Ba3Al4O9 in R-3m, no. 166 by PBE0-1/3 -> calculated smallest direct gap 7.219 eV
PbBrI in R-3m, no. 166 by HISS -> calculated smallest direct gap 3.179 eV
ordered AlP0.4As0.6 in Cm, no. 8, at 6 GPa by r2SCAN meta-GGA -> calculated smallest direct gap 2.111 eV
ordered Ba0.5Sr0.5SeO3 in R-3, no. 148 by DFT-LDA -> calculated smallest direct gap 4.047 eV
Al4GeHfO10 in Amm2 by r²SCAN+D3(BJ)-ATM -> calculated smallest direct gap 4.811 eV
NaLiSe in R-3m by PBEsol+D3 -> calculated smallest direct gap 2.713 eV
SrLaPSe in R3m, no. 160, +1.6% biaxial strain in the (0001) plane by revM06 -> calculated smallest direct gap 3.356 eV
GaBNP in P3m1, no. 156 by r²SCANh -> calculated smallest direct gap 1.350 eV
Si7C in Pmm2, no. 25 by HSE06 hybrid DFT -> calculated smallest direct gap 0.267 eV
zirconium disulphide in R-3m, no. 166, on the lattice of ZrSe2 by HSE06 hybrid DFT -> calculated smallest direct gap 2.592 eV
4H-SiC in P63mc, -3.6% biaxial strain in the (0001) plane by HSE06 hybrid DFT -> calculated smallest direct gap 4.284 eV; vs experiment: unstrained SiC (3C, F-43m): smallest direct gap = 6.0 eV (298 K)
CsZnAs in C2/m, no. 12, at 2 GPa by DFT (PBEsol) -> calculated smallest direct gap 1.036 eV
LiMgGaO3 in Imm2, no. 44 by ωB97X -> calculated smallest direct gap 10.62 eV
Pb6S3SeTe2 in C2/m, no. 12, +5.4% shear strain between [010] and [100] by HSE06 hybrid DFT -> calculated smallest direct gap 0.837 eV, energy relative to the unstrained cell 13.12 meV/atom, shear stress 2.633 GPa
AlB3N4 in P-4m2, no. 115, +3% uniaxial strain along [110], other dimensions held by HSE06 hybrid DFT -> calculated smallest direct gap 4.716 eV
SrZrAs2O8 in C2/m, no. 12 by HSE06 hybrid DFT -> calculated smallest direct gap 5.466 eV, shear modulus (Hill average) 36.26 GPa, Young's modulus (Hill average) 89.18 GPa, Poisson's ratio (Hill average) 0.230, longitudinal speed of sound in a polycrystal 4.993 km/s, transverse speed of sound in a polycrystal 2.958 km/s
ordered Mg0.75Cd0.25O in P4/nmm, no. 129 by DD-RSH-CAM -> calculated smallest direct gap 5.511 eV
YScAlN3 in P3m1, no. 156, -2% uniaxial strain along [0001] by HSE06 hybrid DFT -> calculated smallest direct gap 2.515 eV
LaYCN2O2 in P3m1, no. 156, at 10 GPa by DFT (PBEsol) -> calculated smallest direct gap 4.017 eV
BiSeO in I4/mmm by r²SCAN0 -> calculated smallest direct gap 2.125 eV
GeSi7 in P3m1, -0.5% biaxial strain in the (10-10) plane by r²SCANh -> calculated smallest direct gap 1.623 eV
ordered CsZnAs0.5Sb0.5 in P-6m2, no. 187 by HSE06 hybrid DFT -> calculated smallest direct gap 0.335 eV
ordered Cs0.5K1.5AuSb in Pm, no. 6 by HSE06 hybrid DFT -> calculated smallest direct gap 1.419 eV
ordered In0.25Al0.75P0.5Sb0.5 in Cm, no. 8, -1% biaxial strain in the (001) plane by RS-DDH -> calculated smallest direct gap 1.631 eV
chalcopyrite zinc silicon diphosphide in I-42d, no. 122, at 5 GPa by HSE06 hybrid DFT -> calculated smallest direct gap 1.913 eV; vs experiment: ZnSiP2 (I-42d) at ambient pressure: smallest direct gap = 2.96 eV (300 K, electroreflectance)
ordered Zn0.25Cd0.75S0.25Se0.5Te0.25 in Cm, no. 8, +3% uniaxial strain along [010], other dimensions held by HSE06 hybrid DFT -> calculated smallest direct gap 1.397 eV, energy relative to the unstrained cell 5.939 meV/atom, uniaxial stress, positive in tension 2.222 GPa
ordered ZrS1.5Te0.5 in Pm, no. 6 by r2SCAN meta-GGA (remark: doubtful: the gap is so narrow that the bands may be crossed or inverted) -> calculated smallest direct gap 0.314 eV
CaAl2B2O7 in R32, at 2 GPa by HSE06 hybrid DFT -> calculated smallest direct gap 6.593 eV
half-Heusler HfPtGe in F-43m, no. 216, at 15 GPa by HSE06 hybrid DFT -> calculated smallest direct gap 2.869 eV
BaMg2O3 in Immm, no. 71, -0.75% biaxial strain in the (010) plane by HSEsol -> calculated smallest direct gap 4.859 eV
KNa2Cu3P2 in R-3m, no. 166 by HSE06 hybrid DFT -> calculated smallest direct gap 1.495 eV, hole mass (harmonic mean over directions) 0.455 m_e
Lu3AlC2F4 in Cm, no. 8, on the lattice of Lu3ScC2F4 by LC-ωPBE -> calculated smallest direct gap 7.459 eV